Simulation summary

- single Au atom on freestanding 1H-MoS2 monolayer with an S divacancy formed by removing the top and bottom S atoms of one column, adatom binding site, substrate supercell of 79 atoms: r2SCAN+rVV10 highest filled level relative to the vacuum (on the atom's side) -5.10 eV, lowest empty level relative to the vacuum (on the atom's side) -4.57 eV
- CH3CCHC on Ru(10-11): rev-vdW-DF2 net Bader charge on the adsorbate -0.84 e, work function change on adsorption (one adsorbate per 0.93 nm²) -0.62 eV, highest harmonic wavenumber of the adsorbate 2981 cm-1
- cubic Nb [Im-3m], substitutional Mn on the Nb site at the 1/2⟨111⟩ screw dislocation, dislocation with b = 1/2⟨111⟩ lying along ⟨111⟩, defect–image distance 8.5 Å along the line: DFT (PBEsol) distance from Mn to its nearest atom (in the bulk) 2.74 Å, Löwdin charge of Mn (in the bulk) 0.33 e
- gaseous Ru(PhEt)(chd), name: (1,3-cyclohexadiene)(ethylbenzene)ruthenium: ωB97X-D3(BJ) zero-point energy 7.799 eV
- gas-phase reaction [InH2F]2 → 2 InH2F: a collision-limit estimate on ωB97M(2)//PBE0-D3(BJ) (remark: not checked against measurements) log10 of an upper bound on the high-pressure rate constant in s⁻¹ (200 °C) -3.2, log10 of an upper bound on the high-pressure rate constant in s⁻¹ (300 °C) 0.5, log10 of an upper bound on the high-pressure rate constant in s⁻¹ (400 °C) 3.1
- clean monoclinic HfO2(001), ordered monolayer of the sulfonic acid C4H10O3S (R-SO3H → RSO3* + H*, R = butyl, H* on a surface anion), grafting density 2.53 molecules/nm², 2 per simulation cell: BEEF-vdW on rev-vdW-DF2 geometries (remark: this kind of calculation missed its lab check; such changes were mostly too negative; includes a rearrangement of the surface) change in work function on coating (the step in the vacuum level, with no band bending) -1.35 eV
- cation-deficient wurtzite AlN with 2.08% of cation sites vacant to compensate Zr on 6.25% of cation sites, unstressed, one Al44Zr3N48 SQS, uniform polarity inversion across the flat-layer hexagonal state: r2SCAN+rVV10 (remark: not checked against measurements) switching barrier 162.3 meV per formula unit, energy of the reversed state relative to the start, with the dopants left in place 0.1 meV per formula unit, spontaneous polarization (half the charge switched along c) 125.7 μC/cm²
- hydroxylated α-cristobalite SiO2(101) with 4.9 single silanols per nm², reaction O-SiMe2(NMe2)* + N2H4 → O-SiMe2(NHNH2)* + HNMe2 (co-reactant's ligand exchange; following O-H* + SiMe2(NMe2)2 → O-SiMe2(NMe2)* + HNMe2; the grafted Si is bonded to one O of the surface), 1.63 nm² supercell: transition-state theory on ωB97M-V//r2SCAN+rVV10 (remark: r2SCAN+rVV10 missed its lab check on barriers; a higher saddle may lie on the way) log10 of the rate constant of crossing the barrier in s⁻¹ (from the adsorbed state, 100 °C) -4.3, log10 of the rate constant of crossing the barrier in s⁻¹ (from the adsorbed state, 200 °C) -0.8, log10 of the rate constant of crossing the barrier in s⁻¹ (from the adsorbed state, 300 °C) 1.5, log10 of the rate constant of crossing the barrier in s⁻¹ (from the adsorbed state, 400 °C) 3.1
- isolated Cu adatom on a pseudomorphic Ru monolayer on Rh(111): transition-state theory on RPBE with PBEsol's prefactor (remark: not checked against measurements; the added element's arrangement is assumed; only a scale, as the barrier is under 3 kT) rate per path of hopping in the easiest direction (250 °C) 2.4e+11 s⁻¹, rate per path of hopping in the easiest direction (400 °C) 3.8e+11 s⁻¹
- Ge in place of one Si atom in the top plane of the Ni/Si-terminated NiSi(111) surface, axes b < a < c: r2SCAN+rVV10 on rescaled rev-vdW-DF2 geometries (remark: the same calculation in rev-vdW-DF2 missed its lab check on pure metals) substitution energy (Ge taken from solid Ge, Si returned to solid Si) -0.09 eV, segregation energy (from the like site 4.9 Å deep, negative if this site is favored) -0.56 eV
- orthorhombic TiSi2 [Cmcm], substitutional H (H_Si) in the off-centre configuration, 4c silicon site, first neighbor another silicon atom 2.38 Å away: RPBE (remark: not checked against measurements) formation energy relative to that of H's most stable site (extreme Ti-rich limit, where a native defect costs no energy) 0.00 eV, formation energy relative to that of H's most stable site (extreme Si-rich limit, where a native defect costs no energy) 0.50 eV, formation energy relative to that of H's most stable site (chemical potentials midway between their two extremes) 0.00 eV
- adsorbate-free (111) surface of CoSi2 with Si/Co/Si as its top three atomic layers, S atom (bonded to H and C, and to Co of the surface) of intact adsorbed MeSH, coverage = 0.91/nm2: r2SCAN ΔSCF on r2SCAN+rVV10 geometries (remark: not checked against measurements) core-level S 2p3/2 binding-energy shift (relative to S bonded to H and C in gaseous MeSH, after adding the adsorbate-free surface's work function) -0.49 eV, initial-state part of the S 2p3/2 shift (relative to S bonded to H and C in gaseous MeSH, after adding the adsorbate-free surface's work function) 2.74 eV, final-state (screening) part of the S 2p3/2 shift (relative to S bonded to H and C in gaseous MeSH, after adding the adsorbate-free surface's work function) -3.23 eV
- Wulff-shaped particle of cubic P-43m ZrO2, bare, from bulk and surface energies alone: LDA on r2SCAN+rVV10 geometries (remark: the same calculation in r2SCAN+rVV10 missed its lab check; rests on films that keep their phase only while their symmetry is held; rough under about 2 nm) equivalent sphere diameter below which it is more stable than the monoclinic (P21/c) phase (at that phase's density) 0.73 nm
- Cd single atom on suspended monolayer h-BN with a single V_B defect, saddle-point geometry for through-sheet diffusion: r2SCAN+rVV10 deformation energy of the sheet 1.41 eV
- loss of one I atom from adsorbed SiH2I to the surface, forming SiH2* and I*, on Si-terminated TaSi2(10-12): r2SCAN+rVV10//rev-vdW-DF2 (remark: not checked against measurements; the surface itself rearranges) reaction energy (each species adsorbed separately) -0.75 eV
- amorphous InGaZnO4, In atom (with a share of the trapped electrons; neighbours O at 2.10, 2.16, 2.25 and 2.26 Å; nearest metal Ga at 2.63 Å; 1.86 Å from the defect) at an O vacancy (charge 0; the missing O was bonded to 2 In and 1 Ga; nearest metals Ga at 1.7 Å, In at 1.9 Å, In at 2.7 Å, In at 3.5 Å and In at 3.6 Å): LAK ΔSCF on r2SCAN geometries (remark: not checked against measurements; a learned potential made the glass) core-level In 3d binding-energy shift (relative to its element's mean in the defect-free film) -0.62 eV